Calculated properties

When wurtzite ZnS with 25% Cd on the cation sublattice (zero stress, one Zn36Cd12S48 special quasirandom structure (SQS), single-domain) is calculated with r2SCAN+rVV10 (remark: not checked against measurements), the piezoelectric stress constant e33 is 0.31 C/m2, the piezoelectric stress constant e31 is -0.21 C/m2, the piezoelectric stress constant e15 is -0.16 C/m2 and the piezoelectric stress constant e31,f of a clamped thin film is -0.32 C/m2.
We ran DFT (PBEsol) on HfO2 (polar orthorhombic Pca2₁) doped with La on 6.25% of the cation sublattice and charge-balanced by vacancies on 1.56% of O sites ((111)-oriented film, ε = +2% (biaxial), one Hf30La2O63 special quasirandom structure, monodomain, x1 along the long cell axis, x3 along P referenced to fluorite) (remark: not checked against measurements) and found that its piezoelectric stress constant e33 is -1.57 C/m2, its piezoelectric stress constant e31 is -2.87 C/m2, its piezoelectric stress constant e32 is -1.96 C/m2, its piezoelectric stress constant e15 is -0.51 C/m2 and its piezoelectric stress constant e24 is 0.62 C/m2.
We ran DFT (PBEsol) on wurtzite AlN with 8.33% B on the cation sublattice ((0001) thin film under +1% biaxial strain, one quasirandom Al44B4N48 supercell, monodomain state) (remark: not checked against measurements) and found that its piezoelectric stress constant e33 is 1.75 C/m2, its piezoelectric stress constant e31 is -0.55 C/m2, its piezoelectric stress constant e15 is -0.21 C/m2 and its piezoelectric stress constant e31,f of a clamped thin film is -1.12 C/m2.
We ran DFT-LDA on AlN (wurtzite), Be content 12.5% and Ge content 12.5% of cation sites (zero stress, one Al36Be6Ge6N48 special quasirandom structure (SQS), single-domain) (remark: not checked against measurements) and found that its piezoelectric stress constant e33 is 1.45 C/m2, its piezoelectric stress constant e31 is -0.58 C/m2, its piezoelectric stress constant e15 is -0.33 C/m2 and its piezoelectric stress constant e31,f of a clamped thin film is -1.00 C/m2.
We ran r2SCAN+rVV10 on HfO2 (polar orthorhombic Pca2₁) doped with Y on 12.5% of the cation sublattice and charge-balanced by vacancies on 3.12% of O sites ((111)-oriented film, ε = 0% (biaxial), one Hf28Y4O62 special quasirandom structure, monodomain, x1 along the long cell axis, x3 along P referenced to fluorite) (remark: not checked against measurements) and found that its piezoelectric stress constant e33 is -0.64 C/m2, its piezoelectric stress constant e31 is -0.07 C/m2, its piezoelectric stress constant e32 is -0.99 C/m2, its piezoelectric stress constant e15 is 0.25 C/m2 and its piezoelectric stress constant e24 is 0.67 C/m2.
We ran DFT (PBEsol) on GaN (wurtzite), Zn content 16.7% and Zr content 16.7% of cation sites (zero stress, one Ga32Zn8Zr8N48 special quasirandom structure (SQS), single-domain) (remark: not checked against measurements) and found that its piezoelectric stress constant e33 is 1.82 C/m2, its piezoelectric stress constant e31 is -0.53 C/m2, its piezoelectric stress constant e15 is -0.28 C/m2 and its piezoelectric stress constant e31,f of a clamped thin film is -1.33 C/m2.
We ran DFT-LDA on Hf0.5Zr0.5O2 (polar orthorhombic Pca2₁) doped with Gd on 6.25% of the cation sublattice and charge-balanced by vacancies on 1.56% of O sites ((001)-oriented film, ε = -1% (biaxial), one Hf15Zr15Gd2O63 special quasirandom structure, monodomain, x1 along the long cell axis, x3 along P referenced to fluorite) (remark: not checked against measurements) and found that its piezoelectric stress constant e33 is -1.39 C/m2, its piezoelectric stress constant e31 is -0.64 C/m2, its piezoelectric stress constant e32 is -1.56 C/m2, its piezoelectric stress constant e15 is -0.01 C/m2 and its piezoelectric stress constant e24 is 0.80 C/m2.
When wurtzite Al0.75Sc0.25N with 8.33% B on the cation sublattice ((0001) thin film under 0% biaxial strain, one quasirandom Al32Sc12B4N48 supercell, monodomain state) is calculated with DFT (PBEsol) (remark: not checked against measurements), the piezoelectric stress constant e33 is 2.38 C/m2, the piezoelectric stress constant e31 is -0.59 C/m2, the piezoelectric stress constant e15 is -0.27 C/m2 and the piezoelectric stress constant e31,f of a clamped thin film is -1.88 C/m2.